Calculated properties

Formula, Case, Functional, Remark, Result
MoF on the Si-terminated tetragonal MoSi2(112) surface at an initial F coverage of 12.1 atoms/nm², 1.24 nm² surface supercell, rev-vdW-DF2, the surface itself rearranges; may include a further rebuilding of the surface, "d_min(Mo–Si), adsorbate Mo to surface Si 2.44 angstrom; shortest molybdenum-molybdenum bond from adsorbate to surface 3.13 angstrom; Mo–F bond length in the adsorbate 1.86 angstrom"
MoCl2 on Si-terminated Mo5Si3(110), -, rev-vdW-DF2, -, "d_min(Mo–Si), adsorbate Mo to surface Si 2.36 angstrom; shortest molybdenum-molybdenum bond from adsorbate to surface 2.80 angstrom; d_min(Cl–Mo), adsorbate Cl to surface Mo 2.50 angstrom; Mo–Cl bond length in the adsorbate 2.59 angstrom"